Ti6SeO5 (space group P-62m) (+1% biaxial strain in the (10-10) plane) was studied in r2SCAN meta-GGA, where its ε⊥ (normal to the (10-10) plane) equals -0.668 %.